DFT results

HBr on a (2×2)-O overlayer at hcp hollows on Ru(0001), θ_O = 1/4 ML, coverage 0.99 per nm², intact by r2SCAN+rVV10 (remark: at best metastable, as a reacted form is lower in r2SCAN+rVV10) => total Bader charge summed over the adsorbate atoms, net of nuclear charge 0.11 e, ΔWF on adsorption -0.44 eV
CH₃C(C)N/Mo(321) by rev-vdW-DF2 => q_Bader(ads) -1.61 e, ΔΦ (after minus before adsorption) at one adsorbate per 1.11 nm² -0.05 eV, highest harmonic vibrational frequency of the adsorbate 3034 cm-1